{"formula": "amorphous InGaZnO4", "case": "Ga atom (bonded to 4 O at 1.84 to 1.87 Å) (the 3rd highest in coupling of 3 such), defect-free, quenched sample 8", "xc": "r2SCAN with semicore states", "remark": "such values missed their lab check; a learned potential made the glass", "nuclear quadrupole coupling constant C_Q of ⁷¹Ga [MHz]": -10.3}
{"formula": "the aqueous cleavage of the Ge-F bond of [GeF4-F]⁻ by acid hydrolysis with H3O⁺", "case": "3 further explicit waters, etchant at 1 mol/L, associative path", "xc": "PBE0-D3(BJ)/SMD//B3LYP-D4", "remark": "this method missed its lab check; a structure keeps a stray imaginary mode", "Gibbs free energy of the first transition state (Ge-O bond formation) relative to the separated reactants at 25 °C [kJ mol⁻¹]": 33.0}
{"formula": "a-InZnO (In:Zn = 1:1)", "case": "O atom (bonded to 2 In and 2 Zn; 3.39 Å from the defect) at an O vacancy (charge 0; the missing O was bonded to 3 In; nearest metals In at 1.8 Å, In at 1.9 Å, In at 2.7 Å, Zn at 3.0 Å and Zn at 3.3 Å)", "xc": "HSE06 on r2SCAN geometries", "remark": "such values missed their lab check; a learned potential made the glass", "oxygen-17 quadrupolar coupling C_Q [MHz]": -2.91}
{"formula": "S at the coincidence interface of Ru(0001) with β-Si₃N₄(0001)", "case": "energetically preferred site, 1.58 nm² of interface per solute atom, 25:3 surface cells matched at 30°, mismatch strain of 2.6% and 2.6% taken up by Si₃N₄", "xc": "DFT (r2SCAN)", "remark": "an idealized interface, with no sites tried inside the Si3N4", "nearest Ru neighbor distance of the S solute [Å]": 2.40, "Bader partial charge of the S impurity atom [e]": -0.57, "S solute Voronoi volume [Å3]": 14.7}
{"formula": "the reaction BO* → B* + O* on Co/Si-terminated CoSi(100)", "xc": "rev-vdW-DF2", "remark": "not checked against measurements", "surface reaction energy ΔE, each adsorbate in its own cell [eV]": 1.37}
{"formula": "elementary step *Ru(CH₃C(O)CHC(CH₂)O)(acac) → *Ru(acac) + *CH₃C(O)CHC(CH₂)O over Ru(0001)", "case": "acac: acetylacetonate", "xc": "rev-vdW-DF2", "remark": "this method puts whole depositions too far uphill", "surface reaction energy ΔE, each adsorbate in its own cell [eV]": 0.34}
{"formula": "amorphous In-Ga-Zn oxide (In:Ga:Zn = 1:3:6)", "case": "In atom (neighbours O at 2.17, 2.17, 2.18, 2.19, 2.25 and 2.25 Å; nearest metal Zn at 2.98 Å; 4.71 Å from the defect) at an O vacancy (charge +1; the missing O was bonded to 4 Zn; nearest metals Zn at 1.9 Å, Zn at 2.0 Å, Zn at 2.3 Å, Zn at 2.5 Å and Zn at 2.6 Å)", "xc": "LAK on r2SCAN geometries", "remark": "a learned potential made the glass; it may ionize in a larger cell; this form is never the stable one in HSE06", "atomic s spin population ρs in the PAW sphere [electrons]": 0.004, "atomic p spin population (PAW sphere) [electrons]": 0.000, "d-projected spin population within the atomic PAW sphere [electrons]": 0.000}
{"formula": "outward hopping of atomic H at the Ir(100) facet", "case": "1.7 hydrogen atoms per square nanometer, reaching the best surface site from the best buried site no deeper than 2.15 Å", "xc": "BEEF-vdW on rescaled rev-vdW-DF2 geometries", "remark": "the real surface reconstructs, unlike this one", "Ea (overall, without ZPE) [eV]": 0.22}